| Formula | Symmetry | Functional | Result |
|---|---|---|---|
| ZrAgZn | P-6m2 | r2SCAN | enthalpy of formation -0.18 eV atom⁻¹ |
| MgPdZn2Ga | Cmcm | r2SCAN | bulk modulus 97 GPa |